Calculated properties

Q: What does PBEsol (partly with r2SCAN force constants) + T-matrix and Boltzmann transport give for a H dopant on an O site in wurtzite beryllium oxide (charge +1, no free-carrier scattering, averaged over directions) (remark: the same calculation in r2SCAN missed its lab check on dopants that give free carriers; the defect's scattering is probably a little low)?
A: The κ_L at room temperature with 1 × 10¹⁷ defects/cm³ is 371 W/(m·K), the lattice thermal conductivity at room temperature for a defect concentration of 1 × 10¹⁸ cm⁻³ is 367 W/(m·K), the lattice thermal conductivity κ_l (300 K, 1e19 defects/cm³) is 336 W/(m·K), the κ_L at room temperature with 1 × 10²⁰ defects/cm³ is 205 W/(m·K) and the lattice thermal conductivity at room temperature for a defect concentration of 1 × 10²¹ cm⁻³ is 77.1 W/(m·K).